Simulation summary

Nb2TaRbO8 (space group C2/c) by r2SCAN+rVV10 → calculated energy band gap 3.91 eV
triclinic WCuO4 by HSE06 → calculated energy band gap 3.52 eV [experiment: band gap 2.25 eV]
In2Cu9Sr (space group P4/mbm) by r2SCAN → calculated energy band gap 0.00 eV
Y2S3 (space group Fddd) by r2SCANh → calculated energy band gap 2.77 eV [experiment: Y2S3 (monoclinic, P21/m): band gap 2.58 eV]
H8Si9C4O15F6 (space group P1) by HSE06 → calculated energy band gap 5.48 eV
Cs2Ba4CuZn4Ge4Si25 (space group I-4) by r2SCAN → calculated energy band gap 0.00 eV
RbCu16Hg7Ge7PS32 (space group P-42m) by r2SCANh → calculated energy band gap 0.97 eV
ZnMgTeSe (space group R3m) by HSE06 → calculated energy band gap 2.25 eV